r2SCAN+rVV10 run on rhombohedral ordered MgSe0.75S0.25 (R3m) finished: average Mg vibrational frequency ωav = 255 1/cm, average Se vibrational frequency ωav = 136 1/cm, average S vibrational frequency ωav = 226 1/cm
DFT (r2SCAN) run on AgCuHgSiS4 (I-4) finished: average Ag vibrational frequency ωav = 72 1/cm, average Cu vibrational frequency ωav = 111 1/cm, average Hg vibrational frequency ωav = 53 1/cm, average Si vibrational frequency ωav = 372 1/cm, average S vibrational frequency ωav = 264 1/cm